PBE0-D3(BJ)//ωB97X-D3(BJ) run on gaseous ZnMe(NC4H8), name: methyl(pyrrolidino)zinc (remark: not checked against measurements) finished: vertical ionization energy = 7.30 eV, adiabatic ionization energy = 6.89 eV
B2GP-PLYP-D3(BJ)//ωB97X-D3(BJ) run on gaseous Ni(C2Me2)(CO)3, name: (2-butyne)tricarbonylnickel (remark: not checked against measurements; the double hybrid and the other functionals disagree) finished: vertical ionization energy = 9.30 eV, adiabatic ionization energy = 8.99 eV
CCSD(T)//ωB97X-D3(BJ) run on gaseous MnH(CO), name: carbonylhydridomanganese (remark: not checked against measurements; spin-contaminated) finished: vertical ionization energy = 7.05 eV, adiabatic ionization energy = 6.52 eV, vertical electron affinity = 0.63 eV, adiabatic electron affinity = 0.70 eV, anion vertical detachment energy = 0.69 eV
CCSD(T)//ωB97X-D3(BJ) run on gaseous SnHCl, name: chlorohydridotin (remark: not checked against measurements) finished: vertical ionization energy = 9.37 eV, adiabatic ionization energy (the cation is rearranged) = 8.56 eV, vertical electron affinity = 1.27 eV, adiabatic electron affinity = 1.41 eV, anion vertical detachment energy = 1.49 eV
r²SCAN-D4//ωB97X-D3(BJ) run on gaseous CoCl2(OH), name: dichloro(hydroxo)cobalt (remark: not checked against measurements) finished: vertical ionization energy = 10.39 eV, adiabatic ionization energy (the cation is rearranged) = 11.32 eV, vertical electron affinity = 2.91 eV, adiabatic electron affinity = 3.17 eV
B2GP-PLYP-D3(BJ)//ωB97X-D3(BJ) run on gaseous CF3, name: trifluoromethyl radical (remark: not checked against measurements) finished: vertical ionization energy = 11.18 eV, vertical electron affinity = 0.42 eV, anion vertical detachment energy = 2.95 eV
ωB97M-V//ωB97X-D3(BJ) run on gaseous Mo(EtCp)(CO)2(NO), name: dicarbonyl(ethylcyclopentadienyl)(nitrosyl)molybdenum (remark: not checked against measurements; the double hybrid and the other functionals disagree) finished: vertical ionization energy = 7.63 eV, adiabatic ionization energy = 7.27 eV
B2GP-PLYP-D3(BJ)//ωB97X-D3(BJ) run on gaseous Nb(OEt)5, name: pentaethoxoniobium (remark: not checked against measurements) finished: vertical ionization energy = 9.49 eV, adiabatic ionization energy = 8.00 eV, adiabatic electron affinity = 0.43 eV, anion vertical detachment energy = 1.05 eV
PBE0-D3(BJ)//ωB97X-D3(BJ) run on gaseous GaMe2(NSi2H6), name: (disilylamido)dimethylgallium finished: vertical ionization energy = 9.09 eV
r²SCAN-D4//ωB97X-D3(BJ) run on gaseous Si(O)HMe, name: hydrido(methyl)oxosilicon (remark: not checked against measurements) finished: vertical ionization energy = 10.10 eV, adiabatic electron affinity = 0.68 eV, anion vertical detachment energy = 1.48 eV
r²SCAN-D4//ωB97X-D3(BJ) run on gaseous Pb(OH)2, name: dihydroxolead (remark: not checked against measurements) finished: vertical ionization energy = 9.72 eV, adiabatic ionization energy = 9.27 eV, vertical electron affinity = 0.52 eV, adiabatic electron affinity = 0.78 eV, anion vertical detachment energy = 1.03 eV
PBE0-D3(BJ)//ωB97X-D3(BJ) run on gaseous WCp(CO)2(NO), name: dicarbonyl(cyclopentadienyl)(nitrosyl)tungsten (remark: not checked against measurements) finished: vertical ionization energy = 7.79 eV, adiabatic ionization energy = 7.64 eV, vertical electron affinity = 0.29 eV, adiabatic electron affinity = 0.82 eV, anion vertical detachment energy = 1.49 eV
B2GP-PLYP-D3(BJ)//ωB97X-D3(BJ) run on gaseous Ir(NMe2)2, name: bis(dimethylamido)iridium (remark: not checked against measurements) finished: vertical ionization energy = 7.63 eV, vertical electron affinity = 1.04 eV, adiabatic electron affinity = 1.12 eV, anion vertical detachment energy = 1.09 eV
CCSD(T)//ωB97X-D3(BJ) run on gaseous Pt(PF3), name: (trifluorophosphine)platinum (remark: not checked against measurements) finished: vertical ionization energy = 9.20 eV, adiabatic ionization energy = 8.85 eV, vertical electron affinity = 1.14 eV, adiabatic electron affinity = 1.30 eV, anion vertical detachment energy = 1.52 eV
B2GP-PLYP-D3(BJ)//ωB97X-D3(BJ) run on gaseous Rh(CO)3, name: tricarbonylrhodium (remark: not checked against measurements) finished: vertical ionization energy = 7.99 eV, adiabatic ionization energy = 7.62 eV, vertical electron affinity = 2.06 eV, adiabatic electron affinity = 2.70 eV, anion vertical detachment energy = 3.47 eV
PBE0-D3(BJ)//ωB97X-D3(BJ) run on gaseous InH2(OMe), name: dihydrido(methoxo)indium (remark: not checked against measurements) finished: vertical ionization energy = 9.46 eV, adiabatic ionization energy = 8.60 eV, vertical electron affinity = 0.18 eV, adiabatic electron affinity = 0.72 eV, anion vertical detachment energy = 1.52 eV
r²SCAN-D4//ωB97X-D3(BJ) run on gaseous MoCl3Br, name: bromotrichloromolybdenum (remark: not checked against measurements) finished: vertical ionization energy = 8.55 eV, adiabatic ionization energy = 8.50 eV, vertical electron affinity = 1.79 eV, adiabatic electron affinity = 2.55 eV, anion vertical detachment energy = 3.18 eV
CCSD(T)//ωB97X-D3(BJ) run on gaseous VOBr, name: bromooxovanadium (remark: not checked against measurements) finished: vertical ionization energy = 9.08 eV, adiabatic ionization energy = 8.60 eV, vertical electron affinity = 1.64 eV, adiabatic electron affinity = 1.80 eV, anion vertical detachment energy = 1.86 eV
ωB97M-V//ωB97X-D3(BJ) run on gaseous IrCp(CO)(CNMe), name: carbonyl(cyclopentadienyl)(methyl isocyanide)iridium (remark: not checked against measurements) finished: vertical ionization energy = 6.74 eV, adiabatic ionization energy = 6.45 eV
PBE0-D3(BJ)//ωB97X-D3(BJ) run on gaseous CFI, name: fluoroiodomethylene finished: vertical ionization energy = 9.71 eV, adiabatic ionization energy = 9.15 eV
r²SCAN-D4//ωB97X-D3(BJ) run on gaseous FNO, name: nitrosyl fluoride (remark: not checked against measurements) finished: vertical ionization energy = 12.94 eV, adiabatic ionization energy (the cation is in loosely held pieces) = 12.25 eV, vertical electron affinity = 0.33 eV, adiabatic electron affinity (the anion is much stretched) = 1.32 eV, anion vertical detachment energy (the anion is much stretched) = 2.14 eV
B2GP-PLYP-D3(BJ)//ωB97X-D3(BJ) run on gaseous Fe(CO)4(OH2), name: aquatetracarbonyliron (remark: not checked against measurements; the double hybrid and the other functionals disagree) finished: vertical ionization energy = 8.82 eV, adiabatic ionization energy = 8.07 eV
r²SCAN-D4//ωB97X-D3(BJ) run on gaseous GeH(SiH3), name: hydrido(silyl)germanium (remark: this method's mean absolute error is over its lab check's limit) finished: vertical ionization energy = 8.70 eV
ωB97M-V//ωB97X-D3(BJ) run on gaseous SnH3(NHtBu), name: (tert-butylamido)trihydridotin (remark: not checked against measurements) finished: vertical ionization energy = 8.39 eV, adiabatic ionization energy = 7.76 eV
r²SCAN-D4//ωB97X-D3(BJ) run on gaseous AlMe2(OPh), name: dimethyl(phenoxo)aluminium (remark: not checked against measurements) finished: vertical ionization energy = 8.03 eV, adiabatic ionization energy = 7.63 eV, adiabatic electron affinity = 0.44 eV, anion vertical detachment energy = 1.33 eV
B2GP-PLYP-D3(BJ)//ωB97X-D3(BJ) run on gaseous Nb(OMe)2, name: dimethoxoniobium (remark: not checked against measurements) finished: vertical ionization energy = 6.73 eV, adiabatic ionization energy = 6.66 eV
CCSD(T)//ωB97X-D3(BJ) run on gaseous VH, name: vanadium monohydride (remark: not checked against measurements) finished: vertical ionization energy = 6.96 eV, adiabatic ionization energy = 6.96 eV, vertical electron affinity = 0.67 eV, adiabatic electron affinity = 0.69 eV, anion vertical detachment energy = 0.71 eV
r²SCAN-D4//ωB97X-D3(BJ) run on gaseous Ge(SH)2, name: bis(sulfanyl)germanium (remark: not checked against measurements) finished: vertical ionization energy = 9.15 eV, adiabatic ionization energy = 8.84 eV, vertical electron affinity = 0.64 eV, adiabatic electron affinity = 0.98 eV, anion vertical detachment energy = 1.49 eV
CCSD(T)//ωB97X-D3(BJ) run on gaseous Sn(vinyl), name: vinyltin (remark: not checked against measurements) finished: vertical ionization energy = 6.78 eV, adiabatic ionization energy = 6.74 eV, vertical electron affinity = 1.02 eV, adiabatic electron affinity = 1.08 eV, anion vertical detachment energy = 1.09 eV
B2GP-PLYP-D3(BJ)//ωB97X-D3(BJ) run on gaseous GeH3(OH), name: hydroxygermane (remark: not checked against measurements) finished: vertical ionization energy = 11.22 eV, adiabatic ionization energy = 10.74 eV
B2GP-PLYP-D3(BJ)//ωB97X-D3(BJ) run on gaseous iPr, name: isopropyl radical (remark: not checked against measurements) finished: vertical ionization energy = 7.67 eV
PBE0-D3(BJ)//ωB97X-D3(BJ) run on gaseous SiMe(OSiH3), name: methyl(siloxo)silicon (remark: not checked against measurements) finished: vertical ionization energy = 8.28 eV, adiabatic ionization energy = 7.75 eV, vertical electron affinity = 0.27 eV, adiabatic electron affinity = 0.50 eV, anion vertical detachment energy = 0.75 eV